DFT results

bare Si(100) in the p(2×2) buckled-dimer reconstruction, surface Si atom (bonded to 3 Si, and to C of the adsorbate; 0.3 Å below the adsorbate-free surface's top heavy atom) beside intact adsorbed CoCp(CO)2, 0.85 nm⁻² coverage | r2SCAN ΔSCF on r2SCAN+rVV10 geometries (remark: its lab check passed, but had no case like this; partly dissociated, with a bond stretched by over 18%) | core-level Si 2p3/2 binding energy (from the vacuum level of the adsorbate-free surface, calibrated to one measured line): 104.43 eV | core-level Si 2p3/2 binding-energy shift (relative to the substrate's own line): 0.18 eV | initial-state part of the Si 2p3/2 shift (relative to the substrate's own line): 0.04 eV | final-state (screening) part of the Si 2p3/2 shift (relative to the substrate's own line): 0.14 eV